Simulation summary

[transition-state theory on r²SCAN+rVV10] TiN(111) with NH adsorbed at full coverage in the would-be N positions of the next layer, tetrakis(ethylmethylamido)hafnium adsorbed, surface cell area 1.47 nm² (remark: not checked against measurements): Arrhenius E_a for molecular desorption at 250 °C = 0.91 eV, log10 of the desorption prefactor of the molecularly adsorbed species in s⁻¹ at 250 °C = 19.8, log10 of the first-order rate constant for molecular desorption in s⁻¹ at 150 °C = 8.9, log10 of the first-order rate constant for molecular desorption in s⁻¹ at 250 °C = 11.0, log10 of the first-order rate constant for molecular desorption in s⁻¹ at 350 °C = 12.4